Computed values

(H3O)2Sr(SO4)2 (P-3) was studied in an optimally tuned hybrid with spin-orbit coupling, where its calculated band gap Eg equals 10.38 eV.

Within HSE06, BaYCuS3 (Cmcm) is found to have a calculated band gap Eg of 2.11 eV.

Within r2SCAN+U, norbergite-type Fe3BO6 is found to have a calculated band gap Eg of 2.19 eV.

Within r2SCAN+rVV10, CaSnSe2 (P4/mmm) is found to have a calculated band gap Eg of 0.00 eV.

Hf4SiAsTe3 (R3m) was studied in r2SCAN+rVV10, where its calculated band gap Eg equals 0.00 eV.

EuPd2Bi2 (P4/nmm) was studied in HSE06, where its calculated band gap Eg equals 0.00 eV.

Within HSE06, SrTh2I6 (P-3m1) is found to have a calculated band gap Eg of 0.63 eV.

Within HSE06, RaZnTe2 (Cmc21) is found to have a calculated band gap Eg of 1.79 eV.

Li3SbSe3 (R3c) was studied in HSE06, where its calculated band gap Eg equals 2.81 eV.

Within r2SCAN, PrZn3As3 (P63/mmc) (remark: 4f levels left out) is found to have a calculated band gap Eg of 0.13 eV.

NaZnAlN2 (P21/m) was studied in r2SCANh, where its calculated band gap Eg equals 2.23 eV.

Within an optimally tuned hybrid with spin-orbit coupling, SrAlSiN3 (P21) is found to have a calculated band gap Eg of 5.20 eV.

Within r2SCAN, LiAgI2 (P4/nmm) is found to have a calculated band gap Eg of 1.91 eV.

Within r2SCANh, zinc-blende BeO is found to have a calculated band gap Eg of 8.69 eV. As measured, BeO (P63mc) has a band gap of 10.6 eV.

In2TiBr6 (Fm-3m) was studied in HSE06, where its calculated band gap Eg equals 2.06 eV.

Within PBE, Rb2NiAs2 (Cmcm) is found to have a calculated band gap Eg of 0.16 eV.